Simulation summary

| Crystal | Space group | Theory | Result |
|---|---|---|---|
| tetragonal SrPd₂Ag₂ | I4/mmm | the learned potential PET-MAD, at its own relaxed structure and not DFT's | volume after relaxation with a machine learning potential 21.39 Å3/atom; E_f (MLIP energies, MLIP-relaxed geometries) -0.205 eV/atom; ML-potential decomposition energy (negative if stable, all structures relaxed with the same potential) 204 meV per atom |
| hexagonal P₃NF₆ | P6₃/m | r2SCAN+D4 | D_calc 2.30 g/cm3; E_compound − E_competing phases 130 meV per atom |
| tetragonal NiBe₈ | I4/mmm | r²SCAN | cell volume per atom 8.1 Å3/atom |
| monoclinic HgAuSCl | P2₁/m | r²SCAN | magnetic moment 0.00 Bohr magnetons per atom |
| Ti3Mo2S2 | I4/mmm | r²SCAN | E_form -0.83 eV/atom |
| tetragonal HfNiIr₂ | P4/mmm | r²SCAN | D_calc 17.75 g/cm3; E_compound − E_competing phases 12 meV per atom; E_coh 7.04 eV/atom; DOS at the Fermi level 0.64 per eV per atom |
| rhombohedral Ce₂Co₃Ni | R-3m | GGA-PBE | shear modulus 40.9 GPa; modulus of elasticity in tension 111 GPa |
| Y2Cu2HgTe5 | R3m | r²SCAN | D_calc 6.41 g/cm3; E_compound − E_competing phases 36 meV per atom; E_coh 3.65 eV/atom |
| cubic NaCaBi | F-43m | HSE | calculated minimum direct band gap 1.62 eV |
| hexagonal Zr₆FeSn₂ | P-62m | r²SCAN | D_calc 7.19 g/cm3; E_compound − E_competing phases 25 meV per atom; E_coh 5.42 eV/atom; DOS at the Fermi level 0.96 per eV per atom |
| monoclinic Y₃CI₃ | C2/m | r²SCAN | cell volume per atom 31.1 Å3/atom |
| AuTiS2 | R-3m | r²SCAN | shear modulus 37 GPa; modulus of elasticity in tension 97 GPa |
| monoclinic Gd₂LuFeO₆ | P2₁/c | r²SCAN | D_calc 8.43 g/cm3; E_compound − E_competing phases 63 meV per atom; E_coh 6.62 eV/atom |
| orthorhombic Na₂Pd₃H₈ | Cmmm | r²SCAN | E_form -0.22 eV/atom |
| cubic SrPb₃ | Pm-3m | r²SCAN | magnetic moment 0.00 Bohr magnetons per atom |
| triclinic RhIr₃PbB₄ | P-1 | GGA-PBE | magnetic moment 0.00 Bohr magnetons per atom |